Calculated properties

When ZrAu2Zn2 (Cmcm) is calculated with r²SCAN, the elastic tensor component C11 is 184 GPa, the elastic tensor component C12 is 119 GPa, the elastic tensor component C13 is 83.2 GPa, the elastic tensor component C22 is 150 GPa, the elastic tensor component C23 is 136 GPa and the elastic tensor component C33 is 187 GPa. We ran r²SCAN on Fe6Si (R-3m) and found that its elastic tensor component C11 is 310 GPa, its elastic tensor component C12 is 117 GPa, its elastic tensor component C13 is 63.6 GPa, its elastic tensor component C33 is 372 GPa, its elastic tensor component C44 is 38.4 GPa and its elastic tensor component C14 is 39.0 GPa. We ran r²SCAN on Sc2Pd2Zn (Immm) and found that its elastic tensor component C11 is 177 GPa, its elastic tensor component C12 is 99.5 GPa, its elastic tensor component C13 is 81.7 GPa, its elastic tensor component C22 is 209 GPa, its elastic tensor component C23 is 63.5 GPa and its elastic tensor component C33 is 164 GPa. We ran r2SCAN+rVV10 on C11H10CrO3 (P21/m) and found that its elastic tensor component C46 is 0.4 GPa. When Mg6In5Sn (Immm) is calculated with r²SCAN, the elastic tensor component C44 is 14.4 GPa, the elastic tensor component C55 is 20.8 GPa and the elastic tensor component C66 is 14.1 GPa. We ran r2SCAN+rVV10 on La8CSe4S3 (R-3m) and found that its elastic tensor component C11 is 136 GPa, its elastic tensor component C12 is 42.6 GPa, its elastic tensor component C13 is 61.6 GPa, its elastic tensor component C33 is 121 GPa, its elastic tensor component C44 is 63.4 GPa and its elastic tensor component C14 is -25.8 GPa. When iron(III) niobate (FeNbO4) (Pnc2) is calculated with r2SCAN+U, the elastic tensor component C11 is 325 GPa, the elastic tensor component C12 is 154 GPa, the elastic tensor component C13 is 110 GPa, the elastic tensor component C22 is 307 GPa, the elastic tensor component C23 is 157 GPa and the elastic tensor component C33 is 266 GPa. We ran r2SCAN+rVV10 on SbS2 (C2/m) and found that its elastic tensor component C44 is 15.4 GPa, its elastic tensor component C55 is 15.4 GPa, its elastic tensor component C66 is 33.9 GPa, its elastic tensor component C15 is -5.4 GPa, its elastic tensor component C25 is -0.1 GPa and its elastic tensor component C35 is -5.3 GPa. When La3Ni2In7 (Cmmm) is calculated with r²SCAN, the elastic tensor component C44 is 21.7 GPa, the elastic tensor component C55 is 38.2 GPa and the elastic tensor component C66 is 27.8 GPa. We ran r²SCAN on α-silver(II) fluoride (Pbca) and found that its elastic tensor component C44 is 10.5 GPa, its elastic tensor component C55 is 21.0 GPa and its elastic tensor component C66 is 48.9 GPa. We ran r2SCAN+U on KCuCrF6 (P2_1/c) and found that its elastic tensor component C44 is 28.7 GPa, its elastic tensor component C55 is 12.6 GPa, its elastic tensor component C66 is 17.8 GPa, its elastic tensor component C15 is 3.1 GPa, its elastic tensor component C25 is 4.1 GPa and its elastic tensor component C35 is 6.0 GPa. We ran r2SCAN+rVV10 on Pd2PtTe6 (C2/m) (remark: elastically unstable) and found that its elastic tensor component C44 is 13.8 GPa, its elastic tensor component C55 is 28.0 GPa, its elastic tensor component C66 is 10.2 GPa, its elastic tensor component C15 is 10.0 GPa, its elastic tensor component C25 is 13.1 GPa and its elastic tensor component C35 is 9.9 GPa. We ran r²SCAN on Sr2ZrF8 (C2/m) and found that its elastic tensor component C46 is 15.1 GPa. We ran r²SCAN on magnesium diselenite (MgSe2O5) (Pbcn) and found that its elastic tensor component C11 is 115 GPa, its elastic tensor component C12 is 37.6 GPa, its elastic tensor component C13 is 49.4 GPa, its elastic tensor component C22 is 135 GPa, its elastic tensor component C23 is 38.8 GPa and its elastic tensor component C33 is 82.3 GPa. We ran r2SCAN+U on ScVSbO6 (C2/c) and found that its elastic tensor component C11 is 341 GPa, its elastic tensor component C12 is 158 GPa, its elastic tensor component C13 is 117 GPa, its elastic tensor component C22 is 315 GPa, its elastic tensor component C23 is 113 GPa and its elastic tensor component C33 is 217 GPa. When Ni3Ga2 (R-3m) is calculated with r²SCAN, the elastic tensor component C11 is 322 GPa, the elastic tensor component C12 is 145 GPa, the elastic tensor component C13 is 108 GPa, the elastic tensor component C33 is 269 GPa, the elastic tensor component C44 is 60.3 GPa and the elastic tensor component C14 is -54.3 GPa.